DFT results

We ran r2SCAN on an O atom (bonded to 1 Ga and 3 Zn; 3.99 Å from the defect) at an O vacancy with one H 2.6 Å away (charge -1; as H on metal; the missing O was bonded to 4 Zn; the metals nearest to the vacant site are Zn at 1.5 Å, Zn at 1.6 Å, Zn at 1.8 Å, Zn at 2.1 Å and Zn at 3.5 Å) in amorphous gallium zinc oxide with an atomic Ga:Zn ratio of 1:2 (remark: not checked against measurements; a learned potential made the glass; metals trap two of the electrons, and in HSE06 such forms are almost never as stable as charge +1; without the cell's charged background, about 0.2 eV higher per unit of positive charge; with the core hole its sign may differ) and found that its initial-state O 1s core-level binding energy shift relative to the O average in the defect-free film is -0.40 eV and its initial-state ΔBE(O 1s) vs. the same atom without the defect is 0.13 eV. We ran r2SCAN on an O atom (bonded to 2 Ga and 1 Zn; 2.89 Å from the defect) at an O vacancy with one H 2.8 Å away (charge -1; as H on metal; the missing O was bonded to 3 Ga; the metals nearest to the vacant site are Ga at 1.5 Å, Ga at 1.6 Å, Ga at 2.3 Å, Ga at 2.9 Å and Ga at 3.1 Å) in amorphous gallium zinc oxide with an atomic Ga:Zn ratio of 5:1 (remark: not checked against measurements; a learned potential made the glass; metals trap two of the electrons; without the cell's charged background, about 0.2 eV higher per unit of positive charge; with the core hole its sign may differ) and found that its initial-state O 1s core-level binding energy shift relative to the O average in the defect-free film is -0.50 eV and its initial-state ΔBE(O 1s) vs. the same atom without the defect is -0.07 eV. We ran r2SCAN on an O atom (bonded to 3 Ga; 2.75 Å from the defect) at an O vacancy holding two H (charge 0; as two H on metals; the missing O was bonded to 3 Ga; nearest metals Ga at 1.6 Å, Ga at 2.1 Å, Ga at 2.4 Å, In at 3.3 Å and Ga at 3.4 Å) in amorphous indium gallium oxide with an atomic In:Ga ratio of 1:1 (remark: not checked against measurements; a learned potential made the glass; includes a lasting rearrangement of the glass; with the core hole its sign may differ) and found that its initial-state O 1s core-level binding energy shift relative to the O average in the defect-free film is 0.43 eV and its initial-state ΔBE(O 1s) vs. the same atom without the defect is -0.06 eV. When an O atom (bonded to 2 Ga and 1 Zn; 3.00 Å from the defect) at an O vacancy (charge 0; the missing O was bonded to 2 Ga and 1 Zn; nearest metals Ga at 1.6 Å, Zn at 1.7 Å, Ga at 2.8 Å, Zn at 3.0 Å and Ga at 3.2 Å) in amorphous gallium zinc oxide with an atomic Ga:Zn ratio of 1:1 is calculated with r2SCAN (remark: not checked against measurements; a learned potential made the glass; with the core hole its sign may differ), the initial-state O 1s core-level binding energy shift relative to the O average in the defect-free film is -0.30 eV and the initial-state ΔBE(O 1s) vs. the same atom without the defect is -0.22 eV. When an O atom (bonded to 3 In and 1 Ga; 3.04 Å from the defect) at interstitial H (charge +1; as a hydroxyl; nearest metals In at 2.7 Å, In at 2.7 Å, In at 2.8 Å, In at 2.9 Å and In at 3.0 Å) in amorphous In-Ga oxide (In:Ga = 3:1) is calculated with r2SCAN (remark: not checked against measurements; a learned potential made the glass; includes a lasting rearrangement of the glass; without the cell's charged background, about 0.2 eV higher per unit of positive charge; with the core hole its sign may differ), the initial-state O 1s core-level binding energy shift relative to the O average in the defect-free film is -0.09 eV and the initial-state ΔBE(O 1s) vs. the same atom without the defect is 0.17 eV. We ran r2SCAN on an O atom (bonded to 1 In and 2 Ga; 3.31 Å from the defect) at an O vacancy holding two H (charge 0; as two H on metals; the missing O was bonded to 1 In and 2 Ga; nearest metals Ga at 1.9 Å, Ga at 2.0 Å, In at 2.5 Å, In at 3.1 Å and In at 3.3 Å) in amorphous indium gallium oxide with an atomic In:Ga ratio of 2:1 (remark: not checked against measurements; a learned potential made the glass; with the core hole its sign may differ) and found that its initial-state O 1s core-level binding energy shift relative to the O average in the defect-free film is 0.10 eV and its initial-state ΔBE(O 1s) vs. the same atom without the defect is 0.09 eV. When an O atom (bonded to 3 In and 1 Ga; 2.55 Å from the defect) at an O vacancy holding one H (charge +1; as H on metal; the missing O was bonded to 3 In and 1 Ga; nearest metals In at 2.3 Å, In at 2.4 Å, Ga at 2.4 Å, In at 2.5 Å and Ga at 2.8 Å) in amorphous In-Ga-Zn-O (In:Ga:Zn = 2:3:1) is calculated with r2SCAN (remark: not checked against measurements; a learned potential made the glass; without the cell's charged background, about 0.2 eV higher per unit of positive charge; with the core hole its sign may differ), the initial-state O 1s core-level binding energy shift relative to the O average in the defect-free film is 0.13 eV and the initial-state ΔBE(O 1s) vs. the same atom without the defect is 0.20 eV. We ran r2SCAN on an O atom (bonded to 1 In and 3 Zn; 2.78 Å from the defect) at an O vacancy (charge 0; the missing O was bonded to 1 In and 3 Zn; nearest metals Zn at 1.5 Å, Zn at 1.5 Å, In at 2.1 Å, Zn at 2.5 Å and Zn at 3.0 Å) in amorphous In-Zn oxide (In:Zn = 1:3) (remark: not checked against measurements; a learned potential made the glass; it may ionize in a larger cell; with the core hole its sign may differ) and found that its initial-state O 1s core-level binding energy shift relative to the O average in the defect-free film is 0.28 eV and its initial-state ΔBE(O 1s) vs. the same atom without the defect is 0.14 eV. When an O atom (bonded to 1 In and 2 Zn; 3.54 Å from the defect) at interstitial H (charge -1; as a hydroxyl; nearest metals Ga at 2.3 Å, Zn at 2.5 Å, Ga at 2.5 Å, Ga at 2.8 Å and Zn at 3.0 Å) in amorphous In-Ga-Zn-O (In:Ga:Zn = 1:1:2) is calculated with r2SCAN (remark: not checked against measurements; a learned potential made the glass; metals trap two of the electrons, and in HSE06 such forms are almost never as stable as charge +1; includes a lasting rearrangement of the glass; without the cell's charged background, about 0.2 eV higher per unit of positive charge; with the core hole its sign may differ), the initial-state O 1s core-level binding energy shift relative to the O average in the defect-free film is -0.78 eV and the initial-state ΔBE(O 1s) vs. the same atom without the defect is -0.17 eV. We ran r2SCAN on an O atom (bonded to 4 Zn; 2.84 Å from the defect) at an O vacancy holding one H (charge +1; as H on metal; the missing O was bonded to 2 In and 1 Zn; nearest metals Zn at 2.0 Å, In at 2.1 Å, In at 2.5 Å, Zn at 2.8 Å and Zn at 3.2 Å) in amorphous indium zinc oxide with an atomic In:Zn ratio of 1:5 (remark: not checked against measurements; a learned potential made the glass; without the cell's charged background, about 0.2 eV higher per unit of positive charge; with the core hole its sign may differ) and found that its initial-state O 1s core-level binding energy shift relative to the O average in the defect-free film is 0.20 eV and its initial-state ΔBE(O 1s) vs. the same atom without the defect is 0.31 eV. We ran r2SCAN on an O atom (bonded to 3 Ga; 3.14 Å from the defect) at interstitial H (charge -1; as a hydroxyl; nearest metals Ga at 2.4 Å, Ga at 2.7 Å, In at 2.7 Å, Ga at 2.8 Å and In at 3.2 Å) in amorphous In-Ga oxide (In:Ga = 1:5) (remark: not checked against measurements; a learned potential made the glass; it may ionize in a larger cell; metals trap two of the electrons, and in HSE06 such forms are almost never as stable as charge +1; without the cell's charged background, about 0.2 eV higher per unit of positive charge; with the core hole its sign may differ) and found that its initial-state O 1s core-level binding energy shift relative to the O average in the defect-free film is -0.37 eV and its initial-state ΔBE(O 1s) vs. the same atom without the defect is -0.20 eV. When an O atom (bonded to 1 Ga and 3 Zn; 2.73 Å from the defect) at an O vacancy (charge +2; the missing O was bonded to 1 In, 1 Ga and 2 Zn; nearest metals In at 2.2 Å, Zn at 2.3 Å, Ga at 2.5 Å, Zn at 2.6 Å and In at 3.6 Å) in amorphous In-Ga-Zn-O (In:Ga:Zn = 3:2:1) is calculated with r2SCAN (remark: not checked against measurements; a learned potential made the glass; includes a lasting rearrangement of the glass; without the cell's charged background, about 0.2 eV higher per unit of positive charge; with the core hole its sign may differ), the initial-state O 1s core-level binding energy shift relative to the O average in the defect-free film is 0.49 eV and the initial-state ΔBE(O 1s) vs. the same atom without the defect is 0.50 eV. We ran r2SCAN on an O atom (bonded to 2 Ga and 1 Zn; 3.13 Å from the defect) at interstitial H (charge -1; as a hydroxyl; nearest metals Zn at 2.4 Å, Ga at 2.6 Å, Zn at 2.6 Å, Ga at 2.7 Å and Zn at 2.8 Å) in amorphous In-Ga-Zn-O (In:Ga:Zn = 1:1:4) (remark: not checked against measurements; a learned potential made the glass; the structure isn't a minimum in HSE06; it may ionize in a larger cell; metals trap two of the electrons, and in HSE06 such forms are almost never as stable as charge +1; includes a lasting rearrangement of the glass; without the cell's charged background, about 0.2 eV higher per unit of positive charge; with the core hole its sign may differ) and found that its initial-state O 1s core-level binding energy shift relative to the O average in the defect-free film is 0.37 eV and its initial-state ΔBE(O 1s) vs. the same atom without the defect is -0.04 eV. We ran r2SCAN on an O atom (bonded to 3 Ga; 3.51 Å from the defect) at interstitial H (charge -1; as a hydroxyl; nearest metals Ga at 2.3 Å, Ga at 2.4 Å, Ga at 2.6 Å, Ga at 2.7 Å and Ga at 2.8 Å) in amorphous In-Ga-Zn-O (In:Ga:Zn = 1:4:1) (remark: not checked against measurements; a learned potential made the glass; metals trap two of the electrons, and in HSE06 such forms are almost never as stable as charge +1; includes a lasting rearrangement of the glass; without the cell's charged background, about 0.2 eV higher per unit of positive charge; with the core hole its sign may differ) and found that its initial-state O 1s core-level binding energy shift relative to the O average in the defect-free film is -0.21 eV and its initial-state ΔBE(O 1s) vs. the same atom without the defect is 0.22 eV. We ran r2SCAN on an O atom (bonded to 2 In and 2 Zn; 4.00 Å from the defect) at interstitial H (charge +1; as a hydroxyl; nearest metals In at 2.5 Å, In at 2.7 Å, In at 2.8 Å, Zn at 2.9 Å and Zn at 3.1 Å) in amorphous In-Ga-Zn-O (In:Ga:Zn = 2:1:3) (remark: not checked against measurements; a learned potential made the glass; without the cell's charged background, about 0.2 eV higher per unit of positive charge; with the core hole its sign may differ) and found that its initial-state O 1s core-level binding energy shift relative to the O average in the defect-free film is 0.18 eV and its initial-state ΔBE(O 1s) vs. the same atom without the defect is 0.18 eV. We ran r2SCAN on an O atom (bonded to 1 In, 1 Ga and 2 Zn; 3.94 Å from the defect) at interstitial H (charge -1; as H on metal; nearest metals Ga at 1.6 Å, Ga at 2.7 Å, Zn at 2.7 Å, Zn at 3.0 Å and Zn at 3.3 Å) in amorphous In-Ga-Zn oxide (In:Ga:Zn = 1:2:1) (remark: not checked against measurements; a learned potential made the glass; usually not the lowest form at this charge; without the cell's charged background, about 0.2 eV higher per unit of positive charge; with the core hole its sign may differ) and found that its initial-state O 1s core-level binding energy shift relative to the O average in the defect-free film is 0.01 eV and its initial-state ΔBE(O 1s) vs. the same atom without the defect is -0.12 eV. We ran r2SCAN on an O atom (bonded to 1 In and 2 Ga; 3.91 Å from the defect) at interstitial H (charge -1; as a hydroxyl; nearest metals Ga at 2.5 Å, Ga at 2.6 Å, In at 2.6 Å, Ga at 2.8 Å and In at 2.8 Å) in amorphous indium gallium oxide with an atomic In:Ga ratio of 1:2 (remark: not checked against measurements; a learned potential made the glass; metals trap two of the electrons, and in HSE06 such forms are almost never as stable as charge +1; includes a lasting rearrangement of the glass; without the cell's charged background, about 0.2 eV higher per unit of positive charge; with the core hole its sign may differ) and found that its initial-state O 1s core-level binding energy shift relative to the O average in the defect-free film is -0.11 eV and its initial-state ΔBE(O 1s) vs. the same atom without the defect is -0.10 eV. We ran r2SCAN on an O atom (bonded to 1 Ga and 2 Zn; 1.59 Å from the defect) at interstitial H (charge -1; as a hydroxyl; nearest metals Zn at 2.4 Å, Ga at 2.4 Å, Zn at 2.5 Å, Zn at 2.7 Å and Zn at 2.7 Å) in amorphous gallium zinc oxide with an atomic Ga:Zn ratio of 1:5 (remark: not checked against measurements; a learned potential made the glass; metals trap two of the electrons, and in HSE06 such forms are almost never as stable as charge +1; includes a lasting rearrangement of the glass; without the cell's charged background, about 0.2 eV higher per unit of positive charge; with the core hole its sign may differ) and found that its initial-state O 1s core-level binding energy shift relative to the O average in the defect-free film is -0.06 eV and its initial-state ΔBE(O 1s) vs. the same atom without the defect is 0.20 eV. We ran r2SCAN on an O atom (bonded to 4 In; 2.97 Å from the defect) at an O vacancy holding one H (charge -1; as H on metal; the missing O was bonded to 3 In and 1 Zn; nearest metals In at 1.6 Å, In at 2.0 Å, Zn at 2.1 Å, In at 2.7 Å and In at 3.4 Å) in amorphous In-Ga-Zn-O (In:Ga:Zn = 5:1:3) (remark: not checked against measurements; a learned potential made the glass; it may ionize in a larger cell; metals trap two of the electrons, and in HSE06 such forms are almost never as stable as charge +1; without the cell's charged background, about 0.2 eV higher per unit of positive charge; with the core hole its sign may differ) and found that its initial-state O 1s core-level binding energy shift relative to the O average in the defect-free film is 0.21 eV and its initial-state ΔBE(O 1s) vs. the same atom without the defect is 0.08 eV. We ran r2SCAN on an O atom (bonded to 2 In and 2 Zn; 3.02 Å from the defect) at an O vacancy (charge 0; the missing O was bonded to 1 Ga and 3 Zn; nearest metals Zn at 1.2 Å, Ga at 1.9 Å, Zn at 2.3 Å, Zn at 2.6 Å and Zn at 3.6 Å) in amorphous In-Ga-Zn oxide (In:Ga:Zn = 2:1:2) (remark: not checked against measurements; a learned potential made the glass; with the core hole its sign may differ) and found that its initial-state O 1s core-level binding energy shift relative to the O average in the defect-free film is -0.67 eV and its initial-state ΔBE(O 1s) vs. the same atom without the defect is -0.05 eV. When an O atom (bonded to 2 In, 1 Ga and 1 Zn; 3.98 Å from the defect) at an O vacancy holding one H (charge -1; as H on metal; the missing O was bonded to 1 In, 1 Ga and 2 Zn; nearest metals Ga at 1.7 Å, Zn at 1.9 Å, In at 2.1 Å, Zn at 2.2 Å and Zn at 3.4 Å) in a-InGaZnO4 (cooling rate 270 K/ps) is calculated with r2SCAN (remark: not checked against measurements; a learned potential made the glass; metals trap two of the electrons, and in HSE06 such forms are almost never as stable as charge +1; without the cell's charged background, about 0.2 eV higher per unit of positive charge; with the core hole its sign may differ), the initial-state O 1s core-level binding energy shift relative to the O average in the defect-free film is 0.09 eV and the initial-state ΔBE(O 1s) vs. the same atom without the defect is 0.04 eV. We ran r2SCAN on an O atom (bonded to 1 Ga and 3 Zn; 2.65 Å from the defect) at interstitial H (charge -1; as H on metal; nearest metals In at 1.8 Å, Zn at 2.0 Å, Ga at 2.7 Å, In at 2.8 Å and Zn at 2.9 Å) in amorphous In-Ga-Zn oxide (In:Ga:Zn = 3:1:2) (remark: not checked against measurements; a learned potential made the glass; usually not the lowest form at this charge; includes a lasting rearrangement of the glass; without the cell's charged background, about 0.2 eV higher per unit of positive charge; with the core hole its sign may differ) and found that its initial-state O 1s core-level binding energy shift relative to the O average in the defect-free film is -0.17 eV and its initial-state ΔBE(O 1s) vs. the same atom without the defect is 0.10 eV. When an O atom (bonded to 3 Ga; 3.35 Å from the defect) at interstitial H (charge -1; as a hydroxyl; nearest metals Ga at 2.4 Å, Ga at 2.5 Å, Ga at 2.7 Å, Ga at 3.3 Å and Ga at 3.3 Å) in amorphous Ga2O3 is calculated with r2SCAN (remark: not checked against measurements; a learned potential made the glass; metals trap two of the electrons; includes a lasting rearrangement of the glass; without the cell's charged background, about 0.2 eV higher per unit of positive charge; with the core hole its sign may differ), the initial-state O 1s core-level binding energy shift relative to the O average in the defect-free film is -0.51 eV and the initial-state ΔBE(O 1s) vs. the same atom without the defect is -0.09 eV. We ran r2SCAN on an O atom (bonded to 3 In; 3.23 Å from the defect) at an O vacancy (charge 0; the missing O was bonded to 3 In; nearest metals In at 1.9 Å, In at 2.0 Å, In at 2.3 Å, In at 2.5 Å and In at 3.4 Å) in amorphous-phase In2O3 (remark: not checked against measurements; a learned potential made the glass; it may ionize in a larger cell; includes a lasting rearrangement of the glass; with the core hole its sign may differ) and found that its initial-state O 1s core-level binding energy shift relative to the O average in the defect-free film is -0.12 eV and its initial-state ΔBE(O 1s) vs. the same atom without the defect is 0.25 eV.